First-principles data

Task: estimate the r²SCAN-D4/SMD//B3LYP-D4 result for the oxidation of the Ge–Ge bond in the germanium cluster model GeH2(GeH3)–GeH3 by ClO⁻ in aqueous solution (3 further explicit waters, etchant at 1 mol/L, one-step oxidation) (remark: this method missed its lab check; the change with temperature is unreliable; ωB97M-V's barriers for Ge and SiGe are far above those from measured etch rates).
Answer: common logarithm of the transition-state theory (TST) rate per bond per second in 1 molar etchant at 80 °C -1.0

Task: estimate the ωB97M-V//PBE0-D3(BJ) result for the gas-phase reaction Al(CH2CHCH2)(N(CH3)2)2 → AlH(CH2CHCH2)(N(CH3)2) + CH3NCH2 (remark: this method missed its lab check on main-group barriers).
Answer: enthalpy barrier at 298 K for one step 169.7 kJ mol⁻¹

Task: estimate the ωB97X-D3(BJ) result for the gas-phase reaction CoCp(CO) + Si(OH)(CH3)(OSiH3)2 → CoH(OSi(CH3)(OSiH3)2)Cp(CO) (second reactant: a molecular model of a silanol beside a methyl; surface modeled: a low-k organosilicate).
Answer: net charge on the Co atom in reactant 1 by Hirshfeld partitioning 0.15 e, internuclear distance of the reacting H–O bond in the second reactant 0.96 Å and Mayer bond index for the H-O bond that reacts in the second reactant 0.93

Task: estimate the LAK on r²SCAN geometries result for a Ga atom (bonded to 5 O; 3.82 Å from the defect) at an O vacancy holding one H (charge +1; as H on metal; the missing O was bonded to 2 In and 1 Ga; nearest metals Ga at 1.6 Å, In at 2.1 Å, In at 2.9 Å, In at 3.1 Å and Ga at 3.2 Å) in amorphous In-Ga-Zn oxide (In:Ga:Zn = 4:2:3) (remark: such values missed their lab check; a learned potential made the glass).
Answer: ⁷¹Ga QCC (C_Q) -19.2 MHz

Q: What does r2SCAN give for off-center H on the Si site in cobalt monosilicide (CoSi) in P213, cubic (remark: not checked against measurements; it's magnetic in only some functionals)?
A: The relative formation energy of H (most stable site = 0) under extreme Co-rich conditions, at which a native defect forms at no energy cost is 0.00 eV, the relative formation energy of H (most stable site = 0) under extreme Si-rich conditions, at which a native defect forms at no energy cost is 1.62 eV and the formation energy relative to the most stable H site, at the midpoint of the chemical potential range is 0.49 eV.

Task: estimate the r²SCAN + T-matrix and Boltzmann transport result for Zn replacing Si (ZnSi) in zinc-blende Ge0.5Si0.5 (ordered model, charge -2, no free-carrier scattering, 1e20 defects/cm³) (remark: this method missed its lab check on dopants that give free carriers; the real, disordered material conducts heat much less well).
Answer: mean phonon relaxation rate due to defect scattering at 0.5 THz 0.011 ns⁻¹, mean phonon relaxation rate due to defect scattering at 1 THz 0.20 ns⁻¹, mean phonon relaxation rate due to defect scattering at 1.5 THz 1.6 ns⁻¹, mean phonon relaxation rate due to defect scattering at 2 THz 17 ns⁻¹, mean phonon relaxation rate due to defect scattering at 3 THz 91 ns⁻¹ and mean phonon relaxation rate due to defect scattering at 4 THz 55 ns⁻¹

Q: What does CCSD(T)//ωB97X-D3(BJ) give for the gas-phase dissociative electron attachment e⁻ + SiMe2(NMe2)2 → SiMe(NMe2)2 + CH3⁻ (remark: not checked against measurements)?
A: The thermochemical threshold E_th(0 K) is 3.86 eV.

Task: estimate the r²SCAN+rVV10 result for Sr-doped monoclinic HfO2 (P21/c) with Sr on 3.12% of cation sites and charge-compensating vacancies on 1.56% of O sites (clamped to the polar phase's (001) plane at +3% biaxial strain, in its own lowest orientation, one quasi-random Hf31SrO63 cell).
Answer: Bader charge of Sr (average) 1.59 e, Bader charge of Hf (average) 2.72 e and Bader charge of O (average) -1.36 e

Q: What does ωB97M(2)//PBE0-D3(BJ) give for the gas-phase reaction Al(C2H5)2F → AlH(C2H5)F + C2H4 (remark: the same calculation in ωB97M-V missed its lab check)?
A: The reaction enthalpy at 298 K is 122.7 kJ mol⁻¹.

Task: estimate the TASK on r²SCAN+rVV10 geometries result for a shorted capacitor of wurtzite Al0.67Sc0.33N (0001) between Ta(111) electrodes (8 cation planes thick, ordered alloy with zigzag chains of the rarer cation, bcc Ta strained to fit the film, single domain) (remark: not checked against measurements; the electrode is strained by up to 5.3%; an electrode reconstructed; an interface reacted).
Answer: electric field in the film perpendicular to the interfaces (positive in the polarisation direction) -2.9 MV/cm

Task: estimate the HSE06 result for substitutional Hf on the W site with an adjacent H adatom in freestanding single-layer 2H-WSe2 (remark: the same atoms are lower as another defect; such sites, shapes and spins missed their lab check).
Answer: Bader charge of the Hf atom in charge state -1 1.81 e, separation between the H atom and its closest neighbour, Se, for q = -1 1.62 Å and Bader charge of the H atom in charge state -1 -0.08 e

Q: What does RPBE ΔSCF on r²SCAN+rVV10 geometries give for a C atom (in C2H5; bonded to 2 H and C, and to 3 W of the surface; one of 2 alike) of reacted AlEt3 (split into C2H5Al (on W) and 2 × C2H5 (on W)) on bare W(110) (coverage 0.88 per nm²) (remark: its lab check passed, but had no case like this; other products may be lower)?
A: The binding energy E_b of the carbon 1s level with respect to the Fermi energy after calibration to one experimental line is 285.00 eV.

Q: What does TASK on r²SCAN geometries give for rhombohedral InGaZnO4 (R3m) with Y substituting for 25% of the Zn (3.1×10²¹ dopants per cm³) (crystal with Ga and Zn in separate layers, periodic array of neutral dopants, at the undoped r2SCAN lattice, no spin-orbit coupling) (remark: not checked against measurements)?
A: The doping-induced conduction band edge shift (aligned at the host cores) is -0.086 eV, the unfolded weight at the conduction band edge E_c is 93 % and the Y-projected weight of the conduction-band edge is 2.6 %.

Q: What does r²SCAN with HSE06 band edges give for interstitial Cl (Cl_i) in ordered In0.125Al0.875N in Cm, monoclinic (an ordered alloy, with the pure elements as reservoirs) (remark: a lower state may be missing; not converged with the cell's size; not checked against measurements)?
A: The formation energy with the Fermi level at midgap is 5.09 eV and the most stable charge state with the Fermi level at midgap is 1 e.

Task: estimate the PBE0-D3(BJ)//ωB97X-D3(BJ) result for the gas-phase ion-pair formation e⁻ + SiH3Me → SiH2Me⁺ + H⁻ + e⁻ (remark: not checked against measurements).
Answer: thermochemical threshold E_th(0 K) 10.58 eV

Q: What does rev-vdW-DF2 give for an ordered monolayer of the silanetriol C12H12O3Si (O-H* + R-Si(OH)3 → O-Si(OH)2R* + H2O, R = biphenyl-4-yl) on β-Si3N4(0001) terminated with 6.0 OH nm⁻² and 6.0 NH nm⁻² (remark: not checked against measurements; the silanes aren't cross-linked; a small difference, which magnifies errors)?
A: The incremental reaction energy per added molecule (2.00 → 4.00 nm⁻², negative if exothermic) is -0.6 eV.

Task: estimate the DD-r²SCAN result for B on Al's site next to Li on Al's site in wurtzite AlN in P63mc (in its lowest form at each charge) (remark: not checked against measurements).
Answer: (-/2-) thermodynamic transition level above the valence band edge 2.61 eV, pressure dependence of the (-1/-2) level above E_V, d(E_T − E_V)/dP -1 meV/GPa and pressure coefficient of E_C − ε(-1/-2) 45 meV/GPa

Q: What does ωB97M-V//r²SCAN+rVV10 give for bis(cyclopentadienyl)ruthenium adsorbed on a full inhibitor layer of butylphosphonic acid (bound by BuPO3H2 + OH* → PC4H10O3* + H2O; 0.7 per nm²) on methylated amorphous SiO2 (a model of SiOCH), with 2.8 Si-CH3 and 1.4 OH per nm² (1.45 nm² cell) (remark: not checked against measurements; one patch of a glass that a learned potential made; the slab may have a lower form)?
A: The adsorption energy for molecular (undissociated) adsorption, negative if favourable is -0.82 eV.

Q: What does HISS give for an O vacancy near the interface of SiO2 on Si(110) (2.6 Å into the amorphous SiO2 from interface 2, at a site bonded to 2 Si, Fermi level at the VBM of Si, against O2 molecules) (remark: one site in one model; not checked against measurements)?
A: The formation energy of the 0 charge state is 5.42 eV.

Task: estimate the r²SCAN on r²SCAN+rVV10 geometries result for reacted ClF3 (split into Cl (on Si) and 3 × F (on Si)) on clean (010) face of orthorhombic NiSi (Pnma, shortest axis b) (coverage 0.89 per nm²) (remark: the thin slab distorts; the surface is metastable, as it has a lower form; other products may be lower).
Answer: work function Φ of the adsorbate/substrate system 5.48 eV

Q: What does HSE06 give for Ag replacing Y (AgY) in cubic yttria (on the 8a site with 6 O neighbours at a mean 2.28 Å)?
A: The r_min(Ag–O), charge state q = +2 is 2.04 Å, the off-center distance of the Ag dopant, charge state +2 is 0.00 Å, the r_min(Ag–O), charge state q = +1 is 2.08 Å, the off-center distance of the Ag dopant, charge state +1 is 0.00 Å, the r_min(Ag–O), charge state q = 0 is 2.27 Å and the off-center distance of the Ag dopant, charge state 0 is 0.00 Å.

Task: estimate the PBEsol result for perovskite SrTiO3 with 1 Ti replaced by Hf in a supercell of 4 formula units ((111) film clamped to the lattice of SrRuO3, space group P1, pseudocubic axes a ≤ b ≤ c, single domain at 0 K and fixed strain) (remark: the same calculation in r2SCAN+rVV10 missed its lab check; for one orientation of the dopants; seems to include a switch that may be irreversible; the cell is polar, so this may be a frozen ferroelectric's response; r2SCAN+rVV10 missed a lab check of how strain shifts anatase's soft mode; omits the quantum motion that keeps real SrTiO3 non-polar).
Answer: P_ind normal to the film (E = 1 MV/cm, softer sense) 19.11 μC/cm2 and out-of-plane W_st at 1 MV/cm (softer field polarity) 4.13 J/cm³

Q: What does PBEsol give for h-BN-like Al0.67Sc0.33N with 2.08% Gd substitution on the cation sublattice, layers constrained to be planar (stress-free, one quasi-random Al31Sc16GdN48 cell) (remark: not checked against measurements)?
A: The unit-cell dimension a is 3.452 Å and the unit-cell parameter c is 4.287 Å.

Q: What does r²SCAN+rVV10 give for Cr-doped monoclinic ZrO2 (P21/c) with Cr on 6.25% of cation sites and charge-compensating vacancies on 1.56% of O sites (stress-free, one quasi-random Zr30Cr2O63 cell)?
A: The Bader charge of Cr (average) is 1.87 e, the Bader charge of Zr (average) is 2.68 e and the Bader charge of O (average) is -1.34 e.